- Sc2CCl2 (R-3m): HSE06+D3(BJ) theoretical energy gap 1.65 eV
- CuAl7 (No. 123), fixed AgAl7 cell: DFT-PBEsol intrinsic resistivity at 300 K 5.8 uOhm cm